Simulation summary

A surface Hf atom (bonded to 4 F and 4 O; 2.2 Å below the adsorbate-free surface's top heavy atom) beside intact adsorbed hexafluoroacetylacetone (enol) on fluorinated monoclinic HfO₂(-111) surface (18.3 F/nm²) (coverage 0.76 per nm²) was studied in PBEsol ΔSCF on r²SCAN+rVV10 geometries (remark: its lab check passed, but had no case like this; the surface is metastable, as it has a lower form; a bond of the surface opens; less sure for a transition metal in a compound), where its Hf 4f7/2 core-level shift with respect to the substrate line equals 1.05 eV.